Computed values

r2SCAN run on Ru2Al3 (I4/mmm), Mo migration by the vacancy mechanism, on Al's site, paired with a vacancy of Al finished: Q_Bader(Mo), lowest-energy state = 0.81 e, magnetic moment of the molybdenum atom in the minimum-energy configuration = 0 μB, defect relaxation volume in the ground state = -3.7 Å3, minimum Mo-Ru distance in the ground state = 2.56 Å, minimum Mo-Al distance in the ground state = 2.91 Å
r2SCAN run on amorphous SiO2 between Mo(110) electrodes with 1.8 more O per nm², Mo atom (bonded to 1 C at 2.20 Å, 1 Si at 2.58 Å and 8 Mo at 2.58 to 3.19 Å; bonded to the added C; in the electrode's outer plane) at C on O's site (1.4 Å outside the electrode's outer plane) in a stack (remark: one small model of the interface; the stack has a lower, rebuilt form) finished: Mo Bader charge (ground state) = 0.34 e
r2SCAN run on Ta4N5 (I4/m), Mo migration by the interstitial mechanism finished: Q_Bader(Mo), lowest-energy state = 1.21 e, magnetic moment of the molybdenum atom in the minimum-energy configuration = 0.64 μB, defect relaxation volume in the ground state = 6.0 Å3, minimum Mo-N distance in the ground state = 2.21 Å
r2SCAN run on 2H-MoS2, F-O pair (F_S–O_S), 2H polytype, experimental lattice constants, charge state -1 finished: Mo Bader charge averaged over 2 atoms located 1.7 Å from the center of the defect = 1.45 e, Bader charge on a single Mo atom at 2.1 Å from the defect centre = 1.34 e, S Bader charge averaged over 2 atoms located 3.3 Å from the center of the defect = -0.62 e, S Bader charge averaged over 2 atoms located 3.4 Å from the center of the defect = -0.65 e, S Bader charge averaged over 4 atoms located 3.5 Å from the center of the defect = -0.65 e, S Bader charge averaged over 2 atoms located 3.6 Å from the center of the defect = -0.65 e
r2SCAN on r2SCAN+rVV10 geometries run on bare wurtzite ZnO(10-10) surface, Mo atom (bonded to 2 O and 2 Cl, and to O of the surface) of intact adsorbed MoO2Cl2, θ = 0.75 nm⁻² (remark: partly dissociated, with a bond stretched by over 18%; at best metastable, as a reacted form is lower; less sure, as electrons probably drifted into a level that the hole pulls down) finished: Q_Bader of Mo (final state, incl. core-hole charge) = 2.21 e, increase in the adsorbate's Bader electron population with the core hole (an overestimate of the charge transfer) = 0.58
r2SCAN run on NbSi2 (P6222), Mo migration by the vacancy mechanism, on Nb's site, paired with a vacancy of Nb finished: QTAIM (Bader) net atomic charge of Mo at the saddle point = 0.24 e, local magnetic moment on Mo in the transition state = 0 μB, defect relaxation volume in the saddle-point configuration = -0.3 Å3, shortest Mo-Si interatomic distance at the saddle point = 2.52 Å, shortest Mo-Nb interatomic distance at the saddle point = 3.24 Å
r2SCAN run on Mo interstitial in a-GeSe, net charge +3, mean of per-cell minimum-energy sites (remark: a learned potential made the glass) finished: net atomic charge of Mo from Bader analysis = 1.04 e, total magnetic moment = 2 μB
r2SCAN on r2SCAN+rVV10 geometries run on trimethylsilylated α-cristobalite SiO2(101) (2.4 OSiMe3/nm², 2.4 OH/nm²), Mo atom (bonded to 5 Cl, and to O of the surface) of intact adsorbed MoCl5, θ = 0.61 nm⁻² (remark: one of several forms of this termination) finished: Mo Bader charge (ground state) = 2.10 e, ground-state local spin moment of Mo = 0.85 μB